Relaxed structures from a DFT study of a free-standing (001) film of 6 cation layers cut from polar orthorhombic (Pca21) ZrO2; polar axis c, 1×2 cell, with 2 × (OH⁻ added on the positive face and H⁺ added on the negative face), doped with 1 Ca for Zr and 1 O vacancy per 53 Å² cell

They can include metastable forms, forms that only their symmetry keeps from distorting, and reference structures, such as a clean host or a free molecule. Many lattices were held, and may come from another functional. Learned potentials proposed many of the starting structures, and made any amorphous part.

A film (1 Ca, 4 H, 49 O and 23 Zr atoms), relaxed in r2SCAN+rVV10:
77
Lattice="5.0622 0 0 0 10.5463 0 0 0 30.2" pbc="T T F"
H 4.106 4.787 7.01
H 3.64 10.367 7.027
O 2.931 9.701 7.109
O 4.652 3.965 7.172
O 3.414 6.301 7.237
O 4.937 1.054 7.8
O 0.549 8.485 7.82
Ca 1.278 5.476 8.042
Zr 3.715 7.893 8.23
Zr 1.272 10.284 8.333
Zr 4.081 2.713 8.673
O 2.438 1.355 9.372
O 2.597 3.982 9.378
O 2.337 6.675 9.589
O 2.715 9.214 9.632
O 0.097 4.264 9.86
O 4.781 7.094 9.991
O 0.353 9.849 10.224
O 4.747 1.889 10.456
Zr 3.656 5.486 10.671
Zr 3.664 0.132 10.838
Zr 1.453 2.853 10.79
Zr 1.359 8.046 10.808
O 2.314 1.362 12.037
O 2.749 4.03 12.006
O 2.352 6.634 12.096
O 2.752 9.264 12.134
O 4.75 5.935 12.542
O 0.424 3.319 12.706
O 0.389 8.546 12.705
O 4.655 0.606 12.788
Zr 3.751 2.438 13.306
Zr 1.361 5.102 13.342
Zr 3.738 7.686 13.342
Zr 1.352 10.337 13.361
O 2.352 1.208 14.598
O 2.771 3.835 14.59
O 2.391 6.451 14.631
O 2.787 9.096 14.678
O 4.773 7.126 15.137
O 4.711 1.926 15.193
O 0.422 9.828 15.231
O 0.409 4.564 15.251
Zr 1.384 2.762 15.848
Zr 3.741 0.13 15.854
Zr 3.728 5.408 15.902
Zr 1.384 8.008 15.873
O 2.374 1.371 17.13
O 2.745 3.996 17.147
O 2.371 6.658 17.182
O 2.786 9.294 17.306
O 0.355 8.497 17.592
O 4.767 0.71 17.657
O 0.371 3.294 17.761
O 4.682 5.972 17.813
Zr 3.732 2.393 18.378
Zr 1.337 5.095 18.383
Zr 1.332 10.307 18.388
Zr 3.76 7.764 18.572
O 2.684 3.791 19.626
O 2.341 1.181 19.671
O 2.28 6.382 19.7
O 4.974 9.505 19.721
O 2.461 9.116 20.05
O 4.769 1.692 20.417
O 0.21 4.373 20.407
O 4.624 7.024 20.432
Zr 1.48 2.749 20.922
Zr 3.462 5.262 20.946
Zr 3.781 0.029 20.984
Zr 0.945 8.211 21.148
O 2.285 1.083 22.221
O 2.519 3.979 22.158
O 2.258 6.911 22.258
O 4.904 9.44 22.255
H 2.352 1.223 23.169
H 2.174 6.69 23.19
